Calculated properties

Within PBEsol, PtRh2Cu in I-4m2 is found to have a lowest ω_opt(Γ) (< 0 if imaginary) of 159.4 1/cm, a phonon-limited basal-plane resistivity at room temperature of 6.470 uOhm cm, a phonon-limited resistivity along the c axis at room temperature of 18.74 uOhm cm, an electron-phonon coupling strength λ of 0.168 and a conduction-electron mean free path at room temperature of 13.82 nm.